Simulation summary

Compound, Space group, Case, Functional, Remark, Result, experimental value
CoCuSi2, Pmn21, "(100) surface, 5.1 Å film", PBEsol, -, surface formation energy 1.95 J m⁻², -
AlLaCaO4, "I4mm, tetragonal", "Zn_Al, sublattice concentration 1/5", r2SCAN, -, computed widest DOS gap near the Fermi level E_F 3.317 eV; computed E_gap (HOMO-LUMO) 0.000 eV, -
zinc-blende indium monobismuthide, -, "(110)-oriented surface, 9.7-Å-thick slab", PBEsol, -, computed E_g 0.16 eV, -
gallium(III) antimonide, -, "slab model of the (110) surface, t ≈ 9 Å, outermost Sb atoms replaced with As", HSE06@PBE, -, computed direct band gap 1.060 eV, -
ZrNiSi2, Pmn21, "(100) surface, 5.8 Å film", PBE, -, average DOS within approximately ±0.2 eV of the Fermi level 0.647 states/eV per atom, -
GeSi11, "Cm, monoclinic", "neutral Vac_Si (site 3 of 11), 36-atom supercell", PBEsol, -, average outward displacement of the defect's nearest neighbors -0.240 Å; maximum change in position of a host atom 0.302 Å, -
CuAl, "C2/m, monoclinic", "(100)-oriented surface, 7.6-Å-thick slab", r2SCAN, -, mean NN distance 2.541 Å; separation of the film's two opposite outermost atomic planes 5.893 Å; minimum interatomic distance 2.467 Å, -
InGaAl2N4, Cm, "(010) surface, 4.8 Å film", HSE06@PBE, -, computed E_g 2.18 eV, -
Bi2InSbTe6, Pm, "sheet, 1 layer", PBE+D3(BJ), -, mean NN distance 3.016 Å; out-of-plane distance between the outermost atoms 7.463 Å; unit-cell edge length a 4.295 Å; b lattice parameter 7.393 Å, -
Al3InN4, "P3m1, trigonal", "neutral Vac_In (site 2 of 2), 48 atoms per supercell, pure elements as reference", PBEsol, -, E_f 5.48 eV, -
CsCl-type YMg, -, "(110)-oriented surface, 16.1-Å-thick slab", PBE, -, E_vac − E_F 3.57 eV, -
InGa4As5, Imm2, "(100) surface, 8.3 Å film", WC, -, ionization potential (IP) 4.99 eV, -
rutile tin(IV) oxide, "P42/mnm, tetragonal", "(100)-oriented surface, 12.0-Å-thick slab", HSE06@PBE, -, computed E_g 2.81 eV, SnO2 (P42/mnm): band gap = 3.5 eV (n-type electrode)
RhKRbF6, "F-43m, cubic", "neutral Vac_Rb, 36 atoms per supercell, pure elements as reference", SevenNet-0 (machine-learned potential), -, E_f 5.21 eV, -
Sn2Ti2Te3SSe4, -, freestanding sheet, MACE-MPA-0 (machine-learned potential), doubtful: the cell and its end members may not have kept one structure, mixing enthalpy ΔH_mix with respect to TiSnS2Se2 and TiSnTe2Se2 in the same 2D structure -4.022 meV per atom, -
zinc-blende SiGe, F-43m, "neutral Si vacancy, 54-atom cell", PBE, doubtful, M_tot per cell 0.249 μ_B; maximum atom-resolved spin moment 0.018 μ_B, -
Al2YGe2, "P-3m1, trigonal", "(11-20)-oriented surface, 8.5-Å-thick slab", PBEsol, -, E_vac − E_F 4.03 eV, -
Y2CO, R-3m, "(10-10) surface, 5.0 Å film", PBEsol, -, mean NN distance 2.218 Å; separation of the film's two opposite outermost atomic planes 4.849 Å; minimum interatomic distance 2.111 Å, -
SnTeSe, -, freestanding sheet, PBE, -, mean NN distance 2.814 Å; out-of-plane distance between the outermost atoms 3.600 Å; unit-cell edge length a 6.945 Å; b lattice parameter 12.02 Å; mean bond length at the Te site for 3-fold coordination 2.956 Å; mean bond length at the Se site for 3-fold coordination 2.769 Å, -
WHfN2, "P-6m2, hexagonal", "neutral Vac_N (next to 2 Hf and 3 W), 32 atoms per supercell, pure elements as reference", PBE, -, E_f 1.39 eV, -
Ti2ZrHf3N6, "P-1, triclinic", "vanadium substitutional on titanium, sublattice concentration 1/4", PBEsol, -, substitution energy E_sub 1.64 eV, -
SnZr2GeSi2N8, "Pm, monoclinic", -, LDA, -, volume per atom 13.2 Å3/atom, -
CdH2O2, -, "F_O in a sheet, sublattice concentration 1/14", r2SCAN, -, substitution energy E_sub 1.12 eV, -
TaSSe, "P3m1, trigonal", -, r²SCAN+rVV10, doubtful, average DOS within approximately ±0.4 eV of the Fermi level 0.607 states/eV per atom, -
HfSnGe2, "R3m, rhombohedral", "(11-20)-oriented surface, 8.7-Å-thick slab", PBE, "doubtful: the cells may differ in a second way, such as a distortion that only some of them made, so their differences needn't come from the stated change", surface formation energy -0.29 J m⁻², -
Al2Ru, -, "slab model of the (10-10) surface, ~15 Å thick ({211} of the parent cubic lattice), outermost Al replaced by Ge", PBE, -, average DOS within approximately ±0.2 eV of the Fermi level 0.599 states/eV per atom, -
Hf3ZrO8, I-42m, "neutral Hf vacancy (site 1 of 2), 24-atom cell, from the pure elements", MACE-MPA-0 (machine-learned potential), -, E_f 15.92 eV, -
FeCo, P-6m2, "(11-20) surface, 6.1 Å film", PBE, doubtful, average DOS within approximately ±0.2 eV of the Fermi level 2.441 states/eV per atom, -
c-boron nitride, -, "(110)-oriented surface, 6.4-Å-thick slab", PBE0@PBE, -, electron affinity χ 3.45 eV, "BN (cubic, F-43m): electron affinity = -0.3 eV"
HfBa2O4, "I4/mmm, tetragonal", "(001)-oriented surface, 13.5-Å-thick slab", PBE, -, surface formation energy 0.48 J m⁻², -
WVO4, Cmmm, "(100) surface, 6.6 Å film", PBEsol, not the ground state, E_vac − E_F 4.58 eV, -
MoP, P63/mmc, -, PBE, doubtful: it includes the strain energy of another functional's geometry, ΔE_f -0.61 eV per atom, -